Q: What does r2SCAN+rVV10 give for TaN(10-10) [P-6m2] deposited on SrTe(100)?
A: The shortest interatomic distance across the interface is 3.06 Å and the interface dipole potential step ΔV is 1.01 eV.

Q: What does r2SCAN+rVV10 give for PtCoO2(01-12) deposited on LiRhO2(10-14) (remark: this method failed a lab check: work of separation)?
A: The ideal work of separation (W_sep) is 2.32 J/m².